crystal  system  theory  remark  result
a regular In-O bond near the interface of amorphous SiO2 on amorphous InGaZnO4 (model 2)  0.4 Å into the amorphous SiO2 from interface 1, total charge 0, reaction: among the atoms of In-O + H2, a step that breaks H-H and forms In-H and O-H  RPBE  one path at one site in one model; not checked against measurements  initial-state energy relative to the isolated neutral site and gas-phase H₂ 0.47 eV; E_FS − E(site⁰) − E(H₂, gas) 1.89 eV
ordinary Zn–O bond in the vicinity of the interface of amorphous HfO₂ on amorphous InGaZn₄O₇  1.9 Å into the amorphous InGaZn4O7 from interface 2, total charge 0, reaction: Zn-O + H2 → Zn-H + H-O  r2SCAN meta-GGA  one path at one site in one model; may include a change elsewhere in the stack; not checked against measurements  initial-state energy relative to the isolated neutral site and gas-phase H₂ 0.11 eV; transition-state energy relative to the isolated neutral site and gas-phase H₂ 0.86 eV; E_FS − E(site⁰) − E(H₂, gas) 0.70 eV
regular Hf-O bond near the interface of monoclinic HfO2(001) on amorphous SiO2  0.3 Å into the monoclinic HfO2 from interface 1, total charge 0, reaction: Hf-O + H2 → Hf-H + H-O  RPBE  one path at one site in one model; not checked against measurements  initial-state energy relative to the isolated neutral site and gas-phase H₂ 0.38 eV; transition-state energy relative to the isolated neutral site and gas-phase H₂ 2.06 eV; E_FS − E(site⁰) − E(H₂, gas) 1.45 eV
O-vacancy defect near the interface of an amorphous Al₂O₃ film on amorphous InGa₃Zn₂O₈  4.9 Å into the amorphous InGa3Zn2O8 from interface 1, total charge 0, reaction: the O vacancy + H2 → 2 H on its cations  r²SCAN+rVV10  one path at one site in one model; not checked against measurements  initial-state energy relative to the isolated neutral site and gas-phase H₂ 0.19 eV; transition-state energy relative to the isolated neutral site and gas-phase H₂ 1.01 eV; E_FS − E(site⁰) − E(H₂, gas) -0.04 eV